DFT results

crystal & space group & case & functional & remark & result \\
\hline
CuAl2-type Zr$_2$Ni & - & - & vdW-DF-cx & - & density of states within about 0.2 eV of the Fermi energy 1.047 states/eV per atom \\
RbO$_2$Cl & Cmcm & +1% biaxial strain in the (001) plane, other dimensions held & r2SCAN+D4 & without LO-TO splitting & highest phonon wavenumber at q = 0 (without LO–TO splitting) 829 cm^-1 \\